First-principles data

| compound | symmetry | system | experimental value | method | remark | result |
|---|---|---|---|---|---|---|
| ordered GaP0.5As0.5(001) | C2/m | 20.0 Å thick layer | - | DFT (PBEsol) | - | average nearest-neighbor distance ⟨d_NN⟩ 2.374 angstrom; slab thickness d between the centres of the outermost atoms 17.64 angstrom; shortest nearest-neighbor distance 2.327 angstrom |
| Sc2Ni2In | P4/mbm | neutral missing nickel atom (VNi), supercell of 30 atoms | - | DFT (PBEsol) | - | mean radial shift ⟨Δr⟩ of the defect's first neighbours (negative if inward) -0.004 angstrom; maximum host-atom displacement 0.087 angstrom |
| ordered Ga0.2Al0.8P(100) | I-4m2 | 5.8 Å thick layer | - | hybrid DFT (HSE06) | - | calculated energy band gap 1.09 eV |
| ordered In0.25Ga0.25Al0.5Sb | P222 | - | - | MACE-MPA-0 (machine-learned potential) | doubtful: the cell is unstable against strain in DFT | Hill shear modulus 11.94 GPa; Young's modulus (Voigt–Reuss–Hill average) 33.08 GPa; Poisson's ratio from the Hill-averaged bulk and shear moduli 0.385 |
| InGa2P2As | P3m1 | - | - | PET-OMAD-S (machine-learned potential) | - | heat of formation -0.28 eV atom⁻¹ |
| ordered Sc0.75In0.25N | R-3m | neutral missing nitrogen atom (VN) (next to 3 In and 3 Sc), 32-atom cell, μ_i = μ_i(pure element) | - | DFT (PBE) | doubtful: it includes the strain energy of another functional's geometry | ΔE_f 2.17 eV |
| AcN(10-10) | P63mc | 3.7 Å thick layer | - | DFT (PBEsol) | - | VBM depth below vacuum 2.03 eV |
| ordered Hg0.25Mg0.625Zn0.125S0.5Se0.5 | Imm2 | - | - | DFT (PBEsol) | - | directionally averaged hole effective mass (harmonic mean) 0.380 mₑ; mixing energy relative to HgZn3S2Se2 and HgMg3S2Se2 in the Amm2 structure 6.173 meV per atom |
| ScBi2AlO6 | R3 | - | - | MACE-MPA-0 (machine-learned potential) | - | Hill shear modulus 50.63 GPa; Young's modulus (Voigt–Reuss–Hill average) 128.7 GPa; c11 210.1 GPa; c12 92.80 GPa; c13 30.13 GPa; c33 148.8 GPa |
| ordered LiFeP0.25As0.75 | Amm2 | gold incorporated on the lithium sublattice (AuLi) (next to 5 As and 4 Fe), doped with 12.5% gold | - | MS2 | - | N(E) within ~0.4 eV of E_F 0.502 states/eV per atom |
| LiCdGa2 | P2/m | - | - | r2SCAN+D3(BJ) | - | N(E) within ~0.4 eV of E_F 0.303 states/eV per atom |
| zinc-blende GaP(110) | - | 9.6 Å thick layer | electron affinity 3.45 eV (single crystal, (110) face, cleaved surface, approximate preliminary value, photoemission) | DFT (PBE) | - | EA 4.29 eV |
| CSi5 | P3m1 | - | - | DFT (PBEsol) | - | N(E) within ~0.4 eV of E_F 0.107 states/eV per atom |
| ZnCdO2 | P4/mmm | (110) surface, 9.0 Å film | - | DFT (PBEsol) | - | N(E) within ~0.2 eV of E_F 0.074 states/eV per atom |
| Mg2CdZn3O6 | P31m | - | - | DFT (PBEsol) | - | heat of formation -1.78 eV atom⁻¹ |
| Cd3SeTe2 | I-4m2 | - | - | DFT (PBEsol) | - | heat of formation -0.43 eV atom⁻¹ |
| Li3Pb | Fm-3m | neutral Pb vacancy, 32-atom cell | - | DFT (r2SCAN) | - | mean radial shift ⟨Δr⟩ of the defect's first neighbours (negative if inward) 0.064 angstrom; maximum host-atom displacement 0.213 angstrom |
| WPCl | - | neutral tungsten-on-phosphorus antisite (WP) in a sheet, supercell of 36 atoms | - | DFT-LDA | - | calculated energy separation between the highest filled and lowest empty states 0.000 eV |
| Fe2As(100) | P4/nmm | 7.1 Å thick layer | - | DFT (PBEsol) | - | magnetization M 1.46 μ_B/atom |
| Bi2OS2 | P4/nmm | 2D slab, thickness 1 layer | - | PBE+D3(BJ) | - | electron band mass 0.14 mₑ |
| MgMn6Sn5Ge | P6mm | - | - | r2SCAN+rVV10 | - | N(E) within ~0.4 eV of E_F 0.606 states/eV per atom; spin polarization around the Fermi energy -37.90 %; maximum atom-resolved spin moment 3.659 μB |
| GeSi15 | Amm2 | neutral Si vacancy (site 4 of 8), 32-atom cell, Ge-rich | - | DFT (r2SCAN) | - | ΔE_f 3.78 eV |
| NaH(001) | Fm-3m | 12.0 Å thick layer | - | DFT (PBEsol) | - | VBM depth below vacuum 4.15 eV |
| Ga3Te2Se | - | bismuth incorporated on the tellurium sublattice (BiTe) (site 4 of 4) in a sheet, sublattice concentration 1/12 | - | DFT (PBEsol) | doubtful: the k-mesh, or the interpolation on it, may be too coarse | work function φ 4.92 eV |